r2SCAN gives Pt4Si [Cmmm, No. 65] a formation energy of -0.47 eV/atom.